Calculated properties

[r²SCAN] NaCd2GaS4 in I-42m: r2SCAN gap without the coupling = 2.21 eV
[r²SCAN] Na3POS3 in Cmc21: r2SCAN gap without the coupling = 3.42 eV
[r²SCAN] Mg6HfO8 in Fm-3m: r2SCAN gap without the coupling = 5.29 eV
[r²SCAN] KAgY2Br8 in P2/m: r2SCAN gap without the coupling = 2.93 eV
[r²SCAN] PbCdGe2Cl8 in P-1: r2SCAN gap without the coupling = 3.29 eV
[r²SCAN] Rb2Ca2O3 in P21/c: r2SCAN gap without the coupling = 3.05 eV
[r²SCAN] YAg3Sc2S6 in C2/m: r2SCAN gap without the coupling = 1.93 eV
[r²SCAN] Na2PHS4 in Pmn21: r2SCAN gap without the coupling = 2.55 eV
[r²SCAN] KNa4SbO5 in C2/m: r2SCAN gap without the coupling = 1.92 eV
[r²SCAN] RbKCeF6 in P-31c: r2SCAN gap without the coupling = 3.58 eV
[r²SCAN] BiCd(BF4)F6 in P21/c: r2SCAN gap without the coupling = 3.24 eV
[r²SCAN] Pb4AlSb3O13 in R3m: r2SCAN gap without the coupling = 1.59 eV
[r²SCAN] KAc(SO4)2 in P-1: r2SCAN gap without the coupling = 6.77 eV
[r²SCAN] Na2YBiS4 in P2/m: r2SCAN gap without the coupling = 2.42 eV
[r²SCAN] CsPbRhCl6 in P312: r2SCAN gap without the coupling = 1.89 eV
[r²SCAN] Ba3GeN in C2/m: r2SCAN gap without the coupling = 0.31 eV
[r²SCAN] RaAg2GeS4 in I-42m: r2SCAN gap without the coupling = 1.09 eV
[r²SCAN] InAlF6 in P-31c: r2SCAN gap without the coupling = 6.13 eV
[r²SCAN] CuVS3 in Pnma: r2SCAN gap without the coupling = 0.15 eV
[r²SCAN] SrGaO(BO3) in Pccn: r2SCAN gap without the coupling = 4.58 eV
[r²SCAN] CsSrVSe4 in P21/m: r2SCAN gap without the coupling = 1.23 eV
[r²SCAN] Rb2PbSnBr6 in P21/c: r2SCAN gap without the coupling = 1.87 eV
[r²SCAN] Rb2Mg3SiAs4 in C222: r2SCAN gap without the coupling = 1.39 eV
[r²SCAN] C17H13NO4 in P21: r2SCAN gap without the coupling = 2.89 eV